## triclinic K<sub>3</sub>Os(SO<sub>2</sub>)(CN)<sub>4</sub>·H<sub>2</sub>O (P-1, #2)
r2SCAN+rVV10 results
O–H nearest-neighbor distance: 0.97 Å
C–N nearest-neighbor distance: 1.17 Å
O–S nearest-neighbor distance: 1.49 Å
Os–C nearest-neighbor distance: 2.01 Å
K–O nearest-neighbor distance: 2.72 Å

## orthorhombic Au<sub>4</sub>In<sub>4</sub>Mg<sub>3</sub> (Immm, #71)
DFT-r2SCAN results
reflectance at a wavelength of 450 nm: 75 %
reflectance at a wavelength of 550 nm: 80 %
reflectance at a wavelength of 633 nm: 83 %
reflectance at a wavelength of 650 nm: 83 %

## hexagonal Al<sub>3</sub>CoSn<sub>2</sub>Y<sub>3</sub> (P-62m, #189)
DFT-r2SCAN results
size of the spin moment per cobalt atom with spin-orbit interaction included: 0.32 μ_B

## orthorhombic HfRuSn (Pnma, #62)
DFT-r2SCAN results
solar absorptance α<sub>s</sub> (opaque): 48 %
daylight transmission at 10 nm thickness: 23 %
hyperbolic bandwidth: 0.00 eV
mean ε2 over 800–2500 nm (interband only, no Drude term): 28

## Zr2B (R3m)
DFT-r2SCAN results
elastic stiffness constant C<sub>11</sub>: 261 GPa
elastic stiffness constant C<sub>12</sub>: 66.1 GPa
elastic stiffness constant C<sub>13</sub>: 61.4 GPa
elastic stiffness constant C<sub>33</sub>: 212 GPa
elastic stiffness constant C<sub>44</sub>: 29.9 GPa
elastic stiffness constant C<sub>14</sub>: 6.4 GPa

## RbHg3Cl7 (C2/m)
r2SCAN+rVV10 results
electron effective mass along an axis tilted 13 degrees from [10−1]: 0.30 m0
effective mass of electrons along the crystallographic b axis: 0.67 m0
electron effective mass along an axis tilted 4 degrees from [101]: 0.87 m0

## orthorhombic Al<sub>3</sub>LaY (Cmcm, #63)
DFT-r2SCAN results
average volume per atom: 25.7 Å³/atom

## trigonal In<sub>2</sub>S<sub>3</sub>SeY<sub>2</sub> (P3m1, #156)
r2SCAN+rVV10 results
avg. Bader charge (Y): 1.98 e
avg. Bader charge (In): 0.68 e
avg. Bader charge (Se): -1.28 e
avg. Bader charge (S): -1.35 e